Simulation summary

Compound	Symmetry	Functional	Remark	E_f [eV per atom]	measured
SrCu4Sb4	I4/m	DFT-r2SCAN	doubtful: it includes the strain energy of another functional's geometry	-0.07	-
TiNbAl6	Cmmm	DFT-HSE06	doubtful: it includes the strain energy of another functional's geometry	-0.47	-
zinc-blende HgSe	-	AM05	-	-0.30	formation enthalpy = -60 kJ/mol (α, 298.15 K, third-law evaluation, gas flow vapour pressure)
BaScIn2O6	R-3	DFT-r2SCAN	-	-2.26	-
AgHgF5	Immm	DFT-r2SCAN	-	-1.31	-
TiTa2S2Se4	P3m1	TM	doubtful: it includes the strain energy of another functional's geometry	-0.98	-
WFe2Ni	P4/mmm	r2SCAN-L	-	0.08	-
MnCoAl	I4mm	RPA@PBEsol	doubtful: it includes the strain energy of another functional's geometry	-0.17	-
FePt4Ni2Pd	Pm	AM05	doubtful: it includes the strain energy of another functional's geometry	-0.08	-
HgSnSTe	R3m	DFT-PBEsol	-	-0.23	-
Sr2Pd3MgBi4	P-4m2	DFT-r2SCAN	-	-0.64	-
Ba2SrCaP2O	Cmcm	AM05	-	-1.74	-
Ge2SeTe	P4/mmm	PET-OMat-S (machine-learned potential)	-	-0.11	-
SnGe5Se5Te	P2/m	MACE-MPA-0 (machine-learned potential)	-	-0.22	-
Ba4MgIn3	R-3m	DFT-HSE06	-	-0.36	-
NbGaF3	Pm-3m	PET-MAD-S 1.6 (machine-learned potential)	-	-1.81	-
Ta3Ir3Ge2Si	P-62m	PET-OMat-S (machine-learned potential)	-	-0.50	-
CoN	P63mc	MACE-MPA-0 (machine-learned potential)	-	0.13	-
Al4BPAs4	Imm2	TPSS	doubtful: it includes the strain energy of another functional's geometry	-0.29	-
Sc3Co2Ag3	P-62m	DFT-HSE06	-	-0.09	-
VPt2Te6	P-3m1	TM	doubtful: it includes the strain energy of another functional's geometry	-0.36	-
Ti3Ru4Ni2Al3	P3m1	OFR2	doubtful: it includes the strain energy of another functional's geometry	-0.75	-
Sc4SnAsTe2	P2/m	DFT-PBEsol	-	-1.13	-
Li2AlGaSSe3	P1	TM	doubtful: it includes the strain energy of another functional's geometry	-1.05	-
Ru2N	I41/amd	DFT-HSE06	doubtful: it includes the strain energy of another functional's geometry	0.56	-
HfV2N	Cmmm	DFT-r2SCAN	-	-0.89	-
MnAg2	Pnma	MACE-MPA-0 (machine-learned potential)	-	0.19	-
LuAlC	Cmcm	DFT-HSE06	doubtful: it includes the strain energy of another functional's geometry	-0.53	-
FeRuCo16	C2/m	DFT-PBEsol	-	0.06	-
Hf5MnRh4	P4/mmm	DFT-r2SCAN	-	-0.74	-
Mn2Hg3Se2Te3	C2/m	PET-OMat-S (machine-learned potential)	-	-0.15	-
Pd4ZnAg2	Immm	DFT-HSE06	-	-0.29	-